B20 NiSi(001) slab, film thickness 8.9 Å | PBE | work function: 4.85 eV; vs experiment: NiSi (Pnma): work function = 4.82 eV
TaNbSb2 (Imm2), (100) surface, 5.5 Å film | PBE | work function: 4.36 eV
HfZrS4 (#12), 2D sheet, 2L | PBE+D3(BJ) | ionization energy: 6.35 eV
1T-FeCl2 (P-3m1), sheet, 4 layers | LDA | work function: 5.35 eV
moganite (SiO2) (#15) | LDA (remark: doubtful: it includes the strain energy of another functional's geometry) | energy of formation: -3.04 eV/atom; vs experiment: SiO2 (α-tridymite): formation enthalpy = -909.06 kJ/mol (298 K)
cubic AlP | GFN1-xTB (tight binding) | bulk modulus: 66 GPa; vs experiment: bulk modulus = 95 GPa
AuGa (#62), Si_Ga, Si doping level: 6.25% | PW91 (remark: doubtful: the k-mesh, or the interpolation on it, may be too coarse) | density of states within about 0.4 eV of the Fermi level: 0.302 states/eV per atom
NbWCr2N2 (#99) | LDA (remark: doubtful: it includes the strain energy of another functional's geometry) | energy of formation: -0.67 eV/atom
Ta5Nb3C2N2 (#6) | PET-OMat-S (machine-learned potential) | bulk modulus: 233 GPa
Ti4S2Se3Te3 (#156), Sb_Ti (next to 3 S and 3 Se), Sb doping level: 6.25% | LDA | density of states within about 0.4 eV of the Fermi level: 0.651 states/eV per atom
AgCuAl2 (P2/m), Ge substituting for Al (next to 2 Ag, 6 Al and 4 Cu), under +2.4% of biaxial strain in the (001) plane (on the ordered crystal's own axes), 12.5% Ge | PBE | density of states within about 0.4 eV of the Fermi level: 0.346 states/eV per atom
SrCdF4 (#166), Ag_Sr, site fraction 1/4 | WC (remark: doubtful) | net spin moment of the cell: 1 μB | largest spin moment on one atom: 0.547 μB
MgCdHgSe3 (#156), neutral V_Mg, supercell of 24 atoms | r2SCAN | mean outward shift of the defect site's first shell of neighbours: -0.065 Å | largest shift of a host atom: 0.190 Å
Ru2SnSeS2 (Pc), (010) surface, 6.0 Å film | LDA (remark: doubtful: it includes the strain energy of another functional's geometry) | surface energy: 1.37 J/m2
tetragonal AgGaS2(110) slab, film thickness 6.0 Å | PBE+D3(BJ) | calculated smallest direct gap: 2.075 eV; vs experiment: bulk AgGaS2 (chalcopyrite, I-42d): band gap = 2.75 eV
HfTiGe2Si2 (C2) | PBEsol | shortest distance between two atoms: 2.612 Å
rock-salt PbSe | GW (G0W0@PBEsol) | calculated band gap: 0.72 eV; vs experiment: band gap = 0.26 eV (rocksalt, direct)
Sn2Si3C5 (Cm), neutral Sn vacancy (site 1 of 2), 30-atom cell, from the pure elements | PBEsol+D3 (remark: doubtful: it includes the strain energy of another functional's geometry) | defect formation energy: 5.57 eV
BAlSb2 (#160), Ge_B, site fraction 1/7 | PBE+D3(BJ) | density of states within about 0.4 eV of the Fermi level: 0.132 states/eV per atom
wurtzite BP, Ga_B, site fraction 1/18 | PBE | lattice constant a: 3.236 Å | lattice constant c: 5.367 Å | mean distance from the doped site to its 4 nearest neighbours: 2.221 Å | change in volume per atom: 3.623 %
SnGe3O8 (#12) | MACE-MPA-0 (machine-learned potential) | energy of formation: -1.76 eV/atom
InGaN2 (Pmn21), (100) surface, 8.5 Å film | PBE | mean distance to the nearest neighbour: 1.977 Å | distance between the film's outermost nuclei: 7.126 Å | shortest distance between two atoms: 1.856 Å
CdHg2ZnS4 (#8) | PBE+D4 | calculated band gap: 0.29 eV
B2 YZn (#221) | WC | calculated band gap: 0.00 eV; vs experiment: band gap = 0 eV (a metal, no gap)
TiCuAl4 (Cmmm), neutral Ti-on-Al antisite (site 5 of 5), 24-atom cell, from the pure elements | r2SCAN | defect formation energy: 0.76 eV
zinc-blende GaP (F-43m), (110) surface, 11.6 Å film | PBE | electron affinity: 4.14 eV; vs experiment: electron affinity = 3.45 eV (single crystal, (110) face, cleaved surface, approximate preliminary value, photoemission)
GeSiN2O (#9), neutral Ge_Si, 30-atom supercell, referenced to the pure elements | LDA | defect formation energy: 2.89 eV
Sc2GaAlN4(110) slab (#123), film thickness 4.3 Å | SCAN (remark: doubtful: it includes the strain energy of another functional's geometry) | surface energy: 1.12 J/m2
CdMgCl4 (#12), 2D sheet, 1 ML | PBE0 | calculated band gap: 6.39 eV
NbMoS4 (#8) | PET-OMAD-S (machine-learned potential) (remark: doubtful: it includes the strain energy of another functional's geometry) | energy of formation: -1.06 eV/atom
GeSe2(110) slab (#122), film thickness 6.4 Å | LDA | ionization energy: 5.92 eV
GeSi5C2 (R3m), (11-20) surface, 4.9 Å film | PET-OMat-S (machine-learned potential) | surface energy: 1.04 J/m2